gas-phase dissociation Ru(allyl)Br(CO) → RuBr(CO) + allyl by ωB97M-V//ωB97X-D3(BJ) (remark: not checked against measurements; a ground state's spin is unsure) → BDE at 0 K 3.16 eV
(110) surface of germanium with every outermost atom terminated by a single hydrogen atom, etch step (*Ge)(*GeH)2GeH + H2O(g) + H2O(g) → (*Ge)(*GeH)GeH(OH) + *GeH2 + H2O(g) (H2O breaking the Ge-Ge chain bond, with a second H2O as the proton's relay), computational cell spanning 1.36 nm² in the surface plane by transition-state theory on HSE06-D3(BJ)//r2SCAN+rVV10 with a ωB97M-V cluster correction (remark: r2SCAN+rVV10 missed its lab check on barriers) → log10 of the elementary-step rate constant in s⁻¹ from the adsorbed state at T = 25 °C -26.6, log10 of the elementary-step rate constant in s⁻¹ from the adsorbed state at T = 250 °C -11.6, log10 of the elementary-step rate constant in s⁻¹ from the adsorbed state at T = 600 °C -3.7
reaction cyclo[C(CH2CH3)(SiH2)CHCHCHCH]* → (EtCp)* + SiH2* on Ni/Si-terminated NiSi(010) (axes b < a < c) by r2SCAN+rVV10//rev-vdW-DF2 (remark: the same calculation in rev-vdW-DF2 missed its lab check) → activation energy from the adsorbed reactant 0.80 eV
amorphous InGaZnO_x (In/Ga/Zn molar ratio 10/1/1), O atom (bonded to 4 In; 3.82 Å from the defect) at an O vacancy holding one H (charge +1; as H on metal; the missing O was bonded to 3 In; nearest metals In at 2.1 Å, In at 2.2 Å, In at 2.3 Å, In at 3.5 Å and In at 3.8 Å) by r2SCAN (remark: not checked against measurements; a learned potential made the glass; without the cell's charged background, about 0.2 eV higher per unit of positive charge; with the core hole its sign may differ) → initial-state O 1s core-level binding energy shift relative to the O average in the defect-free film 0.47 eV, O 1s binding energy shift without final-state effects, relative to the same atom in the absence of the defect 0.05 eV
Ir/1T-HfS$_{2}$ monolayer with one upper-face S monovacancy (one Ir atom, no substrate) by rev-vdW-DF2 on r2SCAN+rVV10 geometries (remark: the same calculation in r2SCAN+rVV10 missed its lab check) → binding energy at the global-minimum site with respect to the free atom, positive if bound 6.59 eV, E$_{TS}$ (through-sheet penetration, free atom = 0) -4.92 eV, ΔE at the most stable site, relative to an adatom on the defect-free sheet -1.36 eV, energy relative to an adatom on the pristine sheet at the transition state for passing through 0.32 eV
adsorbate-free Ru(0001), surface Ru atom (bonded to 9 Ru, and to Br of the adsorbate; level with the adsorbate-free surface's top heavy atom; one of 3 alike) beside adsorbed atomic Br, coverage = 0.99/nm2 by r2SCAN ΔSCF on r2SCAN+rVV10 geometries → Ru 3d5/2 BE (vs. E$_{F}$, one-point calibration to experiment) 279.71 eV, XPS chemical shift of Ru 3d5/2 from the substrate component -0.29 eV, Ru 3d5/2 initial-state shift vs. the substrate line -0.23 eV, core-hole screening contribution to the Ru 3d5/2 BE shift relative to the substrate signal -0.06 eV
clean copper (111) surface, reaction HfCp(NMe2)3 → C11H22HfN3* + H* (by C-H scission; HfCp(NMe2)3 = (cyclopentadienyl)tris(dimethylamido)hafnium) at a full inhibitor layer of ethanethiol (bound by EtSH → C2H5S* + ½ H2; 6.1 per nm²), less one molecule per cell,, cell footprint 1.48 nm² by rev-vdW-DF2//r2SCAN+rVV10 (remark: not checked against measurements; the inhibitors move aside, over an unknown barrier) → apparent barrier (transition state vs. separated reactants) 1.11 eV, surface reaction barrier starting from the adsorbed state 1.69 eV, ΔE$_{TS}$, inhibited minus uninhibited surface, each at its best site 1.45 eV
low-density a-InGaZnO$_{4}$ (ρ = 5.53 g/cm³), O atom (bonded to 1 In and 2 Zn; 3.51 Å from the defect) at an O vacancy (charge +2; the missing O was bonded to 1 Ga and 3 Zn; nearest metals Ga at 2.3 Å, Zn at 2.6 Å, Zn at 3.1 Å, Zn at 3.5 Å and Ga at 3.6 Å) by LAK on r2SCAN geometries (remark: such values missed their lab check; a learned potential made the glass) → ¹⁷O quadrupole coupling C_Q (eQV_zz/h) 3.53 MHz
the reaction cyclo[C(CH3)(NCH3)N(CH3)Si]* → SiC(CH3)(NCH3)2* on Ir(111) by r2SCAN+rVV10//rev-vdW-DF2 (remark: not checked against measurements) → reaction energy with each species adsorbed separately 2.44 eV
(Ca, H) co-doped anatase TiO$_{2}$ (1 Ca_Ti + 2 H_i in 8 f.u.), minimum-energy configuration among those examined, no residual stress, sp. gr. P1, anatase parent-cell axes (a ≤ b), monodomain at constant strain and 0 K by LDA (remark: the same calculation in r2SCAN+rVV10 missed its lab check) → large-signal ε$_{r}$ (E ∥ b, ±1 MV/cm) 34.4, induced polarisation along the b axis at 1 MV/cm, in the stiffer sense 2.96 μC cm⁻², stored energy density ∫E dP from 0 to 1 MV/cm along b, on the stiffer side of the P–E curve 1.47 J/cm³, P$_{ind}$ along b at 1 MV/cm (softer field polarity) 2.96 μC cm⁻², energy-storage density W at E = 1 MV/cm (E ∥ b, softer polarity) 1.48 J/cm³
ZnO:F (P63mc, [F] = 2.6×10²¹ cm⁻³, 6.25% of O sites), periodic charge-neutral doping, pristine r2SCAN lattice constants, SOC not included by LAK on r2SCAN geometries (remark: not checked against measurements) → Fermi energy above the conduction band edge for jellium doping of the pure host to the same electron density 1.746 eV
Al(CH$_{2}$CHCH$_{2}$)(CH$_{3}$)* fragmentation step giving Al(CH$_{2}$CHCH$_{2}$)* + CH$_{3}$* on a NiAl(110) slab with an Al/Ni mixed termination by optB88-vdW//rev-vdW-DF2 (remark: this method puts whole depositions too far uphill) → reaction energy with each species adsorbed separately 0.61 eV
Si_Pd defect 3.9 Å below the Pd(100) surface by RPBE on rescaled rev-vdW-DF2 geometries (remark: the same calculation in rev-vdW-DF2 missed its lab check on pure metals) → Si-for-Pd substitution energy vs. solid silicon and palladium -1.87 eV
AuInSr (Pnma), r²SCAN geometry, b < a < c setting by HSE06 → resistivity–mean free path product for transport along a, constant-λ approximation 37.5 ×10⁻¹⁶ Ω m², ρ₀λ product along b (constant mean free path approximation) 22.7 ×10⁻¹⁶ Ω m², ρλ along the c axis at constant λ 24.0 ×10⁻¹⁶ Ω m², ρλ product (constant mean free path, from the direction-averaged conductivity) 26.7 ×10⁻¹⁶ Ω m²
aqueous [NbOCl2(OH)2(H2O)]⁻, distorted octahedral, singlet by B3LYP-D4/C-PCM with no outer waters → O–H bond length of the H with the most positive partial charge 0.971 Å, zero-point energy (ZPE) 143.2 kJ/mol, CN(Nb) 6
monoclinic ZrO2 (P21/c), Au migration by the interstitial mechanism, path: the lowest for long-range travel within one plane, charge +3 by HSE06 (remark: a rival form or path lies close; not checked against measurements) → lowest eigenvalue of the saddle-point elastic dipole tensor relative to the orientation-averaged ground state (positive for lattice expansion) 1.8 eV, middle principal value of the elastic dipole difference between the transition state and the orientational average of the ground state, positive for expansion 17.1 eV, largest eigenvalue of ΔP$_{ij}$ = P$_{ij}$(saddle) − ⟨P$_{ij}$(ground state)⟩ averaged over orientations (positive for lattice expansion) 39.6 eV
gaseous MgF⁺, singlet, cation of: magnesium monofluoride by ωB97X-D3(BJ) → Hirshfeld charge q(Mg) 1.37 e, Hirshfeld charge q(F) -0.37 e
gas-phase dissociation SiEt(NMe2) → Si(NMe2) + C2H5 by CCSD(T)//ωB97X-D3(BJ) (remark: not checked against measurements) → BDE at 0 K 2.88 eV
fluorosilicate glass (SiOF) with 7% F by r2SCAN+rVV10 (remark: the glass is a bond-switching model) → specific mass 2.20 g/cm3
amorphous In-Ga oxide (In:Ga = 3:1), O atom (bonded to 3 In; 2.16 Å from the defect) at interstitial H (charge -1; as a hydroxyl; nearest metals Ga at 2.5 Å, In at 2.6 Å, In at 2.9 Å, Ga at 3.0 Å and In at 3.1 Å) by r2SCAN (remark: such values missed their lab check; a learned potential made the glass; metals trap two of the electrons, and in HSE06 such forms are almost never as stable as charge +1) → ¹⁷O quadrupole coupling C_Q (eQV_zz/h) 4.84 MHz, asymmetry parameter of the nuclear quadrupole interaction 0.49
amorphous In-Zn oxide (In:Zn = 5:1), In atom (neighbours O at 2.04, 2.08, 2.08 and 2.17 Å; nearest metal Zn at 3.04 Å; 2.03 Å from the defect) at an O vacancy (charge +1; the missing O was bonded to 3 In; nearest metals In at 1.8 Å, In at 2.0 Å, In at 2.2 Å, In at 3.6 Å and In at 3.6 Å) by r2SCAN (remark: not checked against measurements; a learned potential made the glass; this method's Ga and In couplings were 30 to 70% too small in two measured radicals; the isotropic part lacks core polarization; this form is never the stable one in HSE06) → ¹¹⁵In hyperfine tensor average (A$_{xx}$ + A$_{yy}$ + A$_{zz}$)/3 198 MHz, smallest-magnitude eigenvalue of the In-115 hyperfine matrix 174 MHz, second-strongest principal hyperfine coupling to the indium-115 nucleus 180 MHz, principal value of A(¹¹⁵In) with the largest magnitude 241 MHz
ScAl7N8 (Cm), interstitial Zn, an ordered alloy by G0W0 from r2SCAN + r2SCAN relaxation energies (remark: a lower state may be missing; the host's gap may be too narrow; not converged with the cell's size; not checked against measurements) → (2+/0) CTL above the VBM 4.00 eV
amorphous Ta$_{2}$O$_{5}$ with 4.7 OH/nm², reaction [C2H3O2]* + MoCl5 → Cl* + [C2H3O2]MoCl4* at a full inhibitor layer of acetic acid (bound by AcOH + OH* → C2H3O2* + H2O; 3.9 per nm²), less one molecule per cell,, cell footprint 1.27 nm² by r2SCAN+rVV10 (remark: not checked against measurements; a higher saddle may lie on the way; an unconfirmed saddle; one patch of a glass that a learned potential made; other bonds change too; the slab has a lower form) → apparent barrier (transition state vs. separated reactants) -1.13 eV, surface reaction barrier starting from the adsorbed state 0.59 eV
Si(111), with one H on each top Si atom, then modified (H replaced by F: 7.8 per nm²), recoil ejection of F from the surface, kick along the outward normal to the F atom, which has 1 F-Si bond to the surface and is outermost, 1.15 nm² cell at 0 K, one trajectory after a recoil of 6.778 eV by r2SCAN molecular dynamics → attractive force drawing F back to the surface after 6.83 fs 4.35 eV/Å, attractive force drawing F back to the surface after 15.28 fs 3.21 eV/Å, attractive force drawing F back to the surface after 24.37 fs 2.04 eV/Å, attractive force drawing F back to the surface after 38.71 fs 1.01 eV/Å, attractive force drawing F back to the surface after 57.13 fs 0.34 eV/Å